Simulation summary

Compound, Space group, System, Method, Remark, Result
fluorinated m-HfO2(001) with 7.6 bridging F/nm², -, "surface Hf atom (bonded to 4 O and 2 F, and to O of the adsorbate; 1.0 Å below the adsorbate-free surface's top heavy atom) beside intact adsorbed iPrOH, adsorption density 0.95 nm⁻²", HSE06 ΔSCF on r²SCAN+rVV10 geometries, "its lab check passed, but had no case like this; one of several forms of this termination; the surface is metastable, as it has a lower form; less sure for a transition metal in a compound", Hf 4f7/2 binding energy shift relative to the substrate peak 0.14 eV
single Pd adatom at a close-packed step of Pt(100), -, -, RPBE, the same calculation in r2SCAN+rVV10 missed its lab check on barriers, "terrace hopping barrier, upper terrace 0.718 eV; activation energy for adatom hopping along the foot of the step 0.455 eV; step-descent barrier by hopping, from the upper step edge 0.832 eV; additional step-edge barrier for hopping down, taken as descent saddle energy minus terrace saddle energy 0.081 eV; step-descent barrier by exchange, from the upper step edge 1.116 eV; additional step-edge barrier for exchange descent, taken as descent saddle energy minus terrace saddle energy 0.365 eV"
As-vacancy defect near the interface of pseudomorphically strained In0.5Ga0.5As on InP(001), -, "6.6 Å into the In0.5Ga0.5As from interface 1, at a site bonded to 2 Ga + 2 In, Fermi level at the VBM of In0.5Ga0.5As, against grey As", r2SCAN meta-GGA, one site in one model; not converged with the cell's size; not checked against measurements, E_f (q = -1) 3.27 eV
HfSi2, Cmcm, "C49 structure, axes c < a < b, in shear on (010) along [001], other stresses relaxed", RPBE, -, true stress in shear at 19.2% strain 13.4 GPa; true stress in shear at 21% strain 12.6 GPa